| Crystal | Space group | Theory | Crystallographic density Dx [g/cm3] | Energy above the lowest-energy combination of other phases [meV per atom] | E_coh [eV atom⁻¹] |
|---|---|---|---|---|---|
| trigonal BiSiTe3 | P-31m | r2SCAN+rVV10 | 6.12 | -38 | 3.19 |
| trigonal zinc vanadium tungsten nitride Zn17VW18N36 | P-3m1 | DFT (r2SCAN) | 11.67 | 43 | 5.23 |